- NbS3 (P21/c), P on S's site, site 4e at 0.13 0.07 0.92: r2SCAN+rVV10 with HSE06 band edges zero phonon line (hole capture at charge -1) 0.93 eV, relaxation energy (hole capture at charge -1) 0.26 eV, mean phonon energy (hole capture at charge -1) 30 meV, lower bound on the Huang Rhys factor (hole capture at charge -1) 8.8, classical barrier to nonradiative capture (hole capture at charge -1) 0.43 eV, emission peak if radiative (hole capture at charge -1) 0.67 eV
- InAl3As4 (P-43m), V on In's site: HSE06 zero phonon line (hole capture at charge -1) 1.56 eV, relaxation energy (hole capture at charge -1) 0.18 eV, mean phonon energy (hole capture at charge -1) 31 meV, lower bound on the Huang Rhys factor (hole capture at charge -1) 5.7, classical barrier to nonradiative capture (hole capture at charge -1) 2.63 eV, emission peak if radiative (hole capture at charge -1) 1.38 eV
- Y4Zr3O12 (P-1), Y vacancy, site 2i at 0.3 0.13 0.61: r2SCAN with HSE06 band edges (remark: further charges may be stable) zero phonon line (electron capture at charge -2) 4.11 eV, relaxation energy (electron capture at charge -2) 1.39 eV, mean phonon energy (electron capture at charge -2) 49 meV, lower bound on the Huang Rhys factor (electron capture at charge -2) 28.1, classical barrier to nonradiative capture (electron capture at charge -2) 1.34 eV, emission peak if radiative (electron capture at charge -2) 2.73 eV
- AgAl3As2Se2 (P-4m2), Al vacancy, site 2f at 0.5 0.5 0.26: r2SCAN with HSE06 band edges zero phonon line (electron capture at charge -1) 1.18 eV, relaxation energy (electron capture at charge -1) 0.12 eV, mean phonon energy (electron capture at charge -1) 27 meV, lower bound on the Huang Rhys factor (electron capture at charge -1) 4.3, classical barrier to nonradiative capture (electron capture at charge -1) 2.44 eV, emission peak if radiative (electron capture at charge -1) 1.06 eV